Computed values

tetragonal Sc4Pt3Al16 [P4/mmm] / r2SCAN / bare conduction-electron plasma energy Ep: 3.14 eV / smallest principal Drude plasma energy ħω_p: 2.19 eV / lowest plasmon energy: 16.16 eV / solar absorptivity of the opaque material: 43 % / visible light transmittance of a 10 nm film: 18 % / spectral width of the hyperbolic regime: 0.00 eV
orthorhombic Mo2Rh6Pt [Fmmm] / r2SCAN / bare conduction-electron plasma energy Ep: 4.84 eV / smallest principal Drude plasma energy ħω_p: 3.91 eV / lowest plasmon energy: 9.62 eV / localised surface plasmon Q factor (−ε1/ε2) for 633 nm light: 0.39 / solar absorptivity of the opaque material: 25 % / visible light transmittance of a 10 nm film: 8 %
orthorhombic HfPd6Al5 [Immm] / r2SCAN / bare conduction-electron plasma energy Ep: 4.82 eV / smallest principal Drude plasma energy ħω_p: 3.74 eV / lowest plasmon energy: 17.05 eV / localised surface plasmon Q factor (−ε1/ε2) for 633 nm light: 0.25 / solar absorptivity of the opaque material: 38 % / visible light transmittance of a 10 nm film: 31 %
trigonal Ti8Sn4ON3 [P-3m1] / r2SCAN / bare conduction-electron plasma energy Ep: 4.68 eV / smallest principal Drude plasma energy ħω_p: 2.65 eV / lowest plasmon energy: 15.50 eV / localised surface plasmon Q factor (−ε1/ε2) for 633 nm light: 0.03 / solar absorptivity of the opaque material: 40 % / visible light transmittance of a 10 nm film: 24 %
monoclinic CaCuSi2 [P21/m] / r2SCAN / bare conduction-electron plasma energy Ep: 3.66 eV / smallest principal Drude plasma energy ħω_p: 1.73 eV / lowest plasmon energy: 14.96 eV / solar absorptivity of the opaque material: 50 % / visible light transmittance of a 10 nm film: 27 % / spectral width of the hyperbolic regime: 0.28 eV
Y2Mg2Cu3 [C2/m] / r2SCAN / bare conduction-electron plasma energy Ep: 3.04 eV / smallest principal Drude plasma energy ħω_p: 2.50 eV / lowest plasmon energy: 12.16 eV / localised surface plasmon Q factor (−ε1/ε2) for 633 nm light: 0.47 / solar absorptivity of the opaque material: 37 % / visible light transmittance of a 10 nm film: 32 %
orthorhombic Y4ZnTe3 [Cmmm] / r2SCAN+rVV10 / bare conduction-electron plasma energy Ep: 2.48 eV / smallest principal Drude plasma energy ħω_p: 2.23 eV / lowest plasmon energy: 15.38 eV / solar absorptivity of the opaque material: 57 % / visible light transmittance of a 10 nm film: 55 % / spectral width of the hyperbolic regime: 0.00 eV
Sc8RuAg2 [C2/m] / r2SCAN / bare conduction-electron plasma energy Ep: 1.13 eV / smallest principal Drude plasma energy ħω_p: 0.97 eV / lowest plasmon energy: 12.30 eV / solar absorptivity of the opaque material: 47 % / visible light transmittance of a 10 nm film: 28 % / spectral width of the hyperbolic regime: 0.00 eV
monoclinic La2Pd6Ge [C2/m] / r2SCAN / bare conduction-electron plasma energy Ep: 3.43 eV / smallest principal Drude plasma energy ħω_p: 3.05 eV / lowest plasmon energy: 10.44 eV / localised surface plasmon Q factor (−ε1/ε2) for 633 nm light: 0.05 / solar absorptivity of the opaque material: 46 % / visible light transmittance of a 10 nm film: 30 %
Y4NiIr3 [Pmmm] / r2SCAN / bare conduction-electron plasma energy Ep: 4.84 eV / smallest principal Drude plasma energy ħω_p: 4.23 eV / lowest plasmon energy: 10.98 eV / localised surface plasmon Q factor (−ε1/ε2) for 633 nm light: 0.63 / solar absorptivity of the opaque material: 38 % / visible light transmittance of a 10 nm film: 45 %
orthorhombic MgPt6Zn5 [Immm] / r2SCAN / bare conduction-electron plasma energy Ep: 7.04 eV / smallest principal Drude plasma energy ħω_p: 6.15 eV / lowest plasmon energy: 16.28 eV / localised surface plasmon Q factor (−ε1/ε2) for 633 nm light: 0.39 / solar absorptivity of the opaque material: 34 % / visible light transmittance of a 10 nm film: 30 %
tetragonal Rh5Ir [P4/mmm] / r2SCAN / bare conduction-electron plasma energy Ep: 9.25 eV / smallest principal Drude plasma energy ħω_p: 8.84 eV / lowest plasmon energy: 9.05 eV / localised surface plasmon Q factor (−ε1/ε2) for 633 nm light: 1.1 / solar absorptivity of the opaque material: 17 % / visible light transmittance of a 10 nm film: 10 %
rhombohedral Ag2GaBi [R-3m] / r2SCAN / bare conduction-electron plasma energy Ep: 6.81 eV / smallest principal Drude plasma energy ħω_p: 6.61 eV / lowest plasmon energy: 10.69 eV / localised surface plasmon Q factor (−ε1/ε2) for 633 nm light: 0.88 / solar absorptivity of the opaque material: 27 % / visible light transmittance of a 10 nm film: 24 %
hexagonal YTe [P-6m2] / r2SCAN+rVV10 / bare conduction-electron plasma energy Ep: 2.46 eV / smallest principal Drude plasma energy ħω_p: 2.36 eV / lowest plasmon energy: 0.73 eV / interband threshold energy Eib: 1.15 eV / width of the transparency window above the plasmon: 0.42 eV / solar absorptivity of the opaque material: 67 %
orthorhombic Ca3Au9Sb2 [Immm] / r2SCAN / bare conduction-electron plasma energy Ep: 3.93 eV / smallest principal Drude plasma energy ħω_p: 3.13 eV / lowest plasmon energy: 11.42 eV / localised surface plasmon Q factor (−ε1/ε2) for 633 nm light: 0.51 / solar absorptivity of the opaque material: 34 % / visible light transmittance of a 10 nm film: 28 %
orthorhombic Ba2AuAs3 [Fmmm] / r2SCAN+rVV10 / bare conduction-electron plasma energy Ep: 2.43 eV / smallest principal Drude plasma energy ħω_p: 1.44 eV / lowest plasmon energy: 10.93 eV / solar absorptivity of the opaque material: 59 % / visible light transmittance of a 10 nm film: 31 % / spectral width of the hyperbolic regime: 0.00 eV
monoclinic Sc6P5 [C2/m] / r2SCAN / bare conduction-electron plasma energy Ep: 2.55 eV / smallest principal Drude plasma energy ħω_p: 2.46 eV / lowest plasmon energy: 17.10 eV / solar absorptivity of the opaque material: 60 % / visible light transmittance of a 10 nm film: 30 % / spectral width of the hyperbolic regime: 0.00 eV
cubic RhIrAl2 [Fm-3m] / r2SCAN / bare conduction-electron plasma energy Ep: 4.73 eV / solar absorptivity of the opaque material: 47 % / visible light transmittance of a 10 nm film: 32 % / average interband ε₂ between 800 and 2500 nm: 24
Ba2PdAg3 [Fmmm] / r2SCAN / bare conduction-electron plasma energy Ep: 3.78 eV / smallest principal Drude plasma energy ħω_p: 2.98 eV / lowest plasmon energy: 7.53 eV / localised surface plasmon Q factor (−ε1/ε2) for 633 nm light: 0.17 / solar absorptivity of the opaque material: 50 % / visible light transmittance of a 10 nm film: 41 %
hexagonal Ba5Ga5Sn [P-6m2] / r2SCAN / bare conduction-electron plasma energy Ep: 2.44 eV / smallest principal Drude plasma energy ħω_p: 2.17 eV / lowest plasmon energy: 9.91 eV / solar absorptivity of the opaque material: 50 % / visible light transmittance of a 10 nm film: 26 % / spectral width of the hyperbolic regime: 0.00 eV
monoclinic MgAg4Zn2Ga2 [C2/m] / r2SCAN / bare conduction-electron plasma energy Ep: 6.56 eV / smallest principal Drude plasma energy ħω_p: 5.90 eV / lowest plasmon energy: 10.40 eV / localised surface plasmon Q factor (−ε1/ε2) for 633 nm light: 0.87 / solar absorptivity of the opaque material: 22 % / visible light transmittance of a 10 nm film: 15 %
tetragonal MnZn2Al [P4/mmm] / r2SCAN / bare conduction-electron plasma energy Ep: 6.62 eV / smallest principal Drude plasma energy ħω_p: 6.31 eV / lowest plasmon energy: 15.17 eV / localised surface plasmon Q factor (−ε1/ε2) for 633 nm light: 0.19 / solar absorptivity of the opaque material: 38 % / visible light transmittance of a 10 nm film: 24 %
tetragonal CaFeCuC [P4/nmm] / r2SCAN / bare conduction-electron plasma energy Ep: 2.68 eV / smallest principal Drude plasma energy ħω_p: 1.32 eV / lowest plasmon energy: 11.70 eV / localised surface plasmon Q factor (−ε1/ε2) for 633 nm light: 0.22 / solar absorptivity of the opaque material: 47 % / visible light transmittance of a 10 nm film: 37 %
monoclinic Ca3Rh4Ga2 [C2/m] / r2SCAN / bare conduction-electron plasma energy Ep: 3.26 eV / smallest principal Drude plasma energy ħω_p: 2.23 eV / lowest plasmon energy: 10.82 eV / localised surface plasmon Q factor (−ε1/ε2) for 633 nm light: 0.12 / solar absorptivity of the opaque material: 45 % / visible light transmittance of a 10 nm film: 30 %